DFT results

monoclinic Nd₃S₂Cl₅ in P2₁/c / r2SCAN+rVV10 / electrons per atom (filled shells, Nd 5d): 1.7 / electrons per atom (filled shells, S 3p): 4.7 / band centre from the valence band top (filled shells, S 3p): -1.03 eV / electrons per atom (filled shells, Cl 3p): 5.4 / band centre from the valence band top (filled shells, Cl 3p): -2.63 eV
cubic Cs₂PoBr₆ in Fm3̄m / r2SCAN+rVV10 / shear modulus: 8.4 GPa / Young's modulus: 21.3 GPa / Poisson ratio: 0.27 / density: 4.82 g/cm³ / hydrostatic bulk modulus: 15.2 GPa / universal anisotropy index: 0.39; vs measured: density = 4.75 g/cm³ (face-centered cubic)
monoclinic Eu₂GeS₄ in P2₁ / r2SCAN / magnetisation: 0.95 T
hexagonal PdGdSb in P6₃mc / r2SCAN / bulk modulus: 92 GPa
Li2HfTiPt2In2 in P-4m2 / r2SCAN / energy above hull: 3 meV/atom / cohesive energy: 4.58 eV/atom / density: 10.88 g/cm³ / formation energy with spin-orbit coupling: -0.786 eV/atom
trigonal InCdNaBr₆ in P312 / r2SCAN+rVV10 shifted to the HSE06 gap / refractive index at long wavelengths: 1.92 / electronic permittivity: 3.69 / refractive index at 589 nm: 1.98 / birefringence at long wavelengths: 0.017 / birefringence at 589 nm: 0.018 / Abbe number: 23
tetragonal Ga₅CuRh₄ in P4/mmm / r2SCAN / elastic constant (C11): 277 GPa / elastic constant (C12): 147 GPa / elastic constant (C13): 148 GPa / elastic constant (C33): 254 GPa / elastic constant (C44): 77.9 GPa / elastic constant (C66): 69.2 GPa
orthorhombic Cu₂Pt₂P in Ccc2 / r2SCAN / field gradient Vzz (Cu): 4.02 ×10²¹ V/m² / field gradient's asymmetry (Cu): 0.50 / quadrupole coupling size (Cu): 21.4 MHz / highest NQR line (Cu): 11.1 MHz / field gradient Vzz (P): -1.50 ×10²¹ V/m² / field gradient's asymmetry (P): 0.25
KMgPdCl6 in C2 / r2SCAN+rVV10 / electron density of states mass: 14 m_e / effective density of conduction states at 300 K: 1.3e+21 per cm³ / distance to the next conduction band of its spin: 0.13 eV / hole mass: 11 m_e / hole density of states mass: 7.4 m_e / effective density of valence states at 300 K: 5e+20 per cm³
rhombohedral AcLaN₂ in R3̄m / HSE06 / theoretical least direct gap: 0.68 eV / theoretical band gap with spin-orbit coupling: 0.48 eV / theoretical least direct gap with spin-orbit coupling: 0.48 eV
orthorhombic CuPtNi₂ in Cmmm / r2SCAN / states at the Fermi level per eV per atom of its element (Ni 3d): 1.13 / states at the Fermi level per eV per atom of its element (Pt 5d): 0.54 / states at the Fermi level per eV per atom of its element (Cu 3d): 0.24
orthorhombic Ag₂Pd₂Sr₃Ge₄ in Immm / r2SCAN / volume: 23.0 Å³ per atom
monoclinic SnAgLa₂ in P2₁/m / r2SCAN / sizes of spin moments (with spin-orbit coupling, La): 0.18 μB / net spin moment (with spin-orbit coupling): 1.00 μB per formula unit
orthorhombic Al₅Cu₅Sc₂ in Pmmm / r2SCAN / wavelength (dip in reflectance): 510 nm / reflectance (dip in reflectance): 50 %
tetragonal Cu₄OF₆ in P4₂/nmc / r2SCAN+U / largest spin moment within a sphere: 0.78 μB / best other order less best altermagnet: -1.6 meV per magnetic atom
orthorhombic Pt₂Hf in Cmcm / r2SCAN / nearest neighbours (Hf–Pt): 2.75 Å
ZrVMo in Imma / r2SCAN / interband ε2 (0.5 eV): 85 / interband ε2 (0.75 eV): 52 / interband ε2 (1 eV): 39 / interband ε2 (1.25 eV): 39 / interband ε2 (1.5 eV): 43 / interband ε2 (2 eV): 38
orthorhombic In₃CuCa₂ in Pmm2 / r2SCAN / width of hyperbolic range: 0.18 eV / mean interband ε2 from 800 to 2500 nm: 18
L12 Pd₃Pu / r2SCAN / states at Fermi level with spin-orbit coupling: 1.34 per eV per atom
Rb2Hg(CN)4 in Fd-3m / r2SCAN+rVV10 / shear modulus: 2.2 GPa / Young's modulus: 6.3 GPa / Poisson ratio: 0.44 / density: 2.81 g/cm³ / hydrostatic bulk modulus: 17.3 GPa / universal anisotropy index: 1.0; vs measured: Rb2Hg(CN)4 (α, R-3c): density = 2.881 g/cm³
rhombohedral RaAsH in R3m / r2SCAN+rVV10 / formation energy: -0.82 eV per atom
rhombohedral SnPd₃Ba₂ in R3̄m / r2SCAN / states at the Fermi level: 0.72 per eV per atom
trigonal HfNiCl₆ in P3̄1c / r2SCAN+U+rVV10 / distance to the next valence band of its spin: 0.00 eV
orthorhombic TaZr₃N₂ in Cmcm / r2SCAN / volume: 15.3 Å³ per atom
Au2Zn in Immm / r2SCAN / plasma frequency: 8.69 eV / rms Fermi velocity: 13.8 ×10⁵ m/s / resistivity times mean free path: 9.15 ×10⁻¹⁶ Ω m² / lowest plasma frequency: 8.50 eV / highest plasma frequency: 8.95 eV / resistivity times mean free path along best axis: 8.55 ×10⁻¹⁶ Ω m²
Na2PbPuSe4 in P2/m / r2SCAN+rVV10 / field gradient Vzz (Pb): 2.25 ×10²¹ V/m² / field gradient's asymmetry (Pb): 0.51
NaInOSe in Pmc21 / r2SCAN+SOC / valence spin splitting: 14 meV / valence spin splitting coefficient α: 0.23 eV Å / conduction spin splitting: 0.00 meV / conduction spin splitting coefficient α: 0.12 eV Å
monoclinic AuLa₃O₆ in P2/m / r2SCAN+SOC / valence spin splitting: 0.00 meV / valence spin splitting coefficient α: 0.00 eV Å / conduction spin splitting: 0.00 meV / conduction spin splitting coefficient α: 0.00 eV Å
tetragonal AuCuIr in P4/nmm / r2SCAN / unscreened plasma energy of free electrons: 5.34 eV / least unscreened plasma energy over polarisations: 4.14 eV / plasmonic quality −ε1/ε2 at 633 nm: 0.55 / sunlight absorbed by an opaque piece: 30 % / daylight through a 10 nm film: 16 % / width of hyperbolic range: 0.00 eV
cubic CoNaRb₂H₆ in Fm3̄m / r2SCAN shifted to the HSE06 gap / onset of direct absorption at 10 per μm: 5.56 eV / direct absorption at 589 nm: 0.00 per μm / efficiency of an ideal solar cell 0.5 μm thick by direct absorption: 0.0 %
orthorhombic AgCs₂Cl₂F₂ in Cmce / r2SCAN+rVV10 / electron mass (along c): 3.0 m_e / electron mass (along b): 3.2 m_e / electron mass (along a): 8.3 m_e
monoclinic Bi₂AgSbTe₄ in P2/m / r2SCAN+rVV10 / permittivity at 633 nm (ε1): -18 / permittivity at 633 nm (ε2): 34